- La16Ti15ReGe16 (I-42m): DFT-r2SCAN computed bandgap energy 0.0 eV
- FeNi₇N (Pmma), (001) facet: DFT-r2SCAN specific surface energy 0.6 J m⁻²
- BaIrF₆ (R3̄): DFT-r2SCAN E_form -2.7 eV atom⁻¹
- T2-MgAl₂C₂ (P3̄m1): DFT-PBEsol magnetic moment 0.0 Bohr magnetons per atom